Crystal & Functional & Result \\
\hline
film of hexagonal MoS$_2$(0001) on orthorhombic CdP$_2$(100) & r²SCAN+rVV10 with HSE06 band edges & hole barrier from MoS$_2$ into CdP$_2$ -0.51 eV; electron barrier from CdP$_2$ into MoS$_2$ -1.18 eV \\
Pnma InSbS3(001) on Ia-3 La2O3(110) & r²SCAN+rVV10 with HSE06 band edges & hole barrier from InSbS$_3$ into La$_2$O$_3$ 0.38 eV; electron barrier from La$_2$O$_3$ into InSbS$_3$ -2.38 eV \\
film of monoclinic Nb$_2$O$_5$(100) on orthorhombic AlInN$_2$(010) [wurtzite (10-10)] & r²SCAN+rVV10 with HSE06 band edges & hole barrier from Nb$_2$O$_5$ into AlInN$_2$ -1.40 eV; electron barrier from AlInN$_2$ into Nb$_2$O$_5$ 0.19 eV \\
Cmc21 Ca3Ti2O7(110) on Pnma YScO3(110) & r²SCAN+rVV10 with HSE06 band edges & hole barrier from Ca$_3$Ti$_2$O$_7$ into YScO$_3$ -0.31 eV; electron barrier from YScO$_3$ into Ca$_3$Ti$_2$O$_7$ -2.58 eV \\